Computed values

low-cristobalite SiO₂(101) (single-silanol coverage: 4.9 nm⁻²), band of the Ru-C stretch of CH bonded to two C and Ru (mixed with the skeletal bend at CH bonded to two C and Ru; one mode per cell) at the reacting site after the step Ru(chd)(CO)3 → Ru(chd)(CO)2* + CO (chd = 1,3-cyclohexadiene), 1.6 nm² cell
functional: r2SCAN+rVV10
remark: the product may have lower forms; less sure, as it couples to atoms that were held
share of the named motion in the band: 31 %